DFT results

With r2SCAN+rVV10, we obtain for the reaction Ca-O + NH3 → Ca-NH2 + H-O of one molecule with one Ca-O bond in CaMgSi2O6 glass (at one 2.38 Å bond picked for a low transition state, with the attacked Ca bonded to 5 O, and the leaving O to 1 Si and 3 Ca at angles of 112°, 118° and 136° to the bond, in the product) (remark: a learned potential made the glass; other bonds change too) a QTAIM charge of the attacked Ca center of 1.61 e, a net Bader charge on the departing O of -1.51 e, a Bader charge of the molecule-derived N of -1.48 e and a Bader charge of the transferred hydrogen of 0.67 e.